Calculated properties

formula & symmetry & case & method & remark & result \\
\hline
Ni2Cu & C2/c & (100) surface, 9.5 Å film & DFT (PBEsol) & - & work function 4.70 eV \\
V₂Pd₉Ni & P4/mmm & Au atom occupying a Pd lattice site (site 2 of 4), on 1 of 36 sublattice sites & r²SCAN+rVV10 & - & density of states within about 0.4 eV of the Fermi level 0.941 states/eV per atom; spin polarisation near the Fermi level 21.67 %; net spin moment of the cell 17.03 μB; largest spin moment on one atom 1.587 μB \\
In₇GaP₆As₂ & Pm & neutral In on the As site (next to 4 In), 32 atoms/cell & hybrid DFT (HSE06) & - & calculated gap between filled and empty levels 0.000 eV \\
ZrNiGe(100) & Pnma & 13.0 Å thick film & DFT (LDA) & - & calculated band gap 0.00 eV \\
Ba₂CuF₆ & Cmce & neutral missing F atom (12-fold site), 36-site supercell, all Δμ = 0 relative to the elemental phases & r²SCAN+D3(BJ)-ATM & doubtful: it includes the strain energy of another functional's geometry & formation energy 4.31 eV \\
CoFe & Pm-3m & (110) surface, 4.0 Å film & DFT (PBEsol) & - & surface energy 2.58 J/m2 \\
MnRuFeAl & R3m & - & HSEsol & - & density of states within about 0.4 eV of the Fermi level 0.429 states/eV per atom; spin polarisation near the Fermi level -21.16 %; largest spin moment on one atom 3.845 μB \\
TiTaIr₂(110) & P4/mmm & 6.1 Å thick film & r²SCAN+SOC & - & density of states within about 0.2 eV of the Fermi level 0.814 states/eV per atom \\
CaMgLa4S6 & P2/m & - & hybrid DFT (HSE06) & doubtful: it includes the strain energy of another functional's geometry & formation energy -2.15 eV/atom \\
CuInTe₂ & I-42d & Sb atom occupying a Cu lattice site, on 1 of 8 sublattice sites & DFT (r2SCAN) & doubtful: the k-mesh, or the interpolation on it, may be too coarse & lattice constant a 6.377 Å; lattice constant c 12.52 Å \\
Ru2RhAl3 & P-3m1 & (10-10) surface, 18.2 Å film & HSE12s & doubtful: it includes the strain energy of another functional's geometry & surface energy 2.96 J/m2 \\
NiCu₅Al₄ & Cm & - & WC & - & calculated band gap 0.00 eV \\
WMoS₄ & Cmm2 & free-standing 2D crystal, N = 4 layers & DFT (LDA) & - & ionization energy 5.55 eV \\
BeZn₃SeTe₃ & Cm & - & hybrid DFT (HSE06) & - & volume 25.8 Å³/atom \\
VSn₂(101) & I4/mcm & 10.3 Å thick film & DFT (r2SCAN) & - & calculated band gap 0.00 eV \\
tetragonal Pt₂Si & - & Bi atom occupying a Pt lattice site, on 1 of 32 sublattice sites & vdW-DF3-opt1 & - & density of states within about 0.4 eV of the Fermi level 0.328 states/eV per atom \\